According to PET-OMAD-S (machine-learned potential), an ultrathin sheet of BiSbSeTe2 (-3% in-plane biaxial strain) has an E(ε) − E(0) of 11.60 meV per atom and a mean in-plane 2D stress (positive = tensile) of -2.132 N/m.